CrNiF6 (R-3) by rMS-RPBEl => largest single-site spin moment (m_max) 1.941 μB
In2MnCdF6 (Fm-3m) by r2SCAN meta-GGA (remark: not the ground state) => largest single-site spin moment (m_max) 4.388 μB
Fr₂RhF₅ (P4/mmm, tetragonal), (001) biaxial strain, ε = -1% by r²SCAN+D3(BJ) => largest single-site spin moment (m_max) 0.000 μB, energy difference ΔE with respect to the unstrained lattice 0.618 meV/atom, mean in-plane stress (negative in compression) -0.435 GPa
double perovskite Ba₂HoSbO₆, (001) biaxial strain, ε = -3% by HSE06 hybrid DFT (remark: not the ground state) => largest single-site spin moment (m_max) 3.932 μB
CrSbF6 (R-3) by DFT (PBEsol) (remark: doubtful: two programs disagree under PBEsol) => largest single-site spin moment (m_max) 2.510 μB
LiFeF6 (R-3) by LDA+U (remark: doubtful: it relaxed to a cell whose proportions differ from the given one's by over 8%) => largest single-site spin moment (m_max) 2.641 μB
CrFe2I6 (C2/m) by HSE06 hybrid DFT => largest single-site spin moment (m_max) 3.818 μB
RbNiPF₆ (P3, trigonal) by HSE06 hybrid DFT => largest single-site spin moment (m_max) 1.720 μB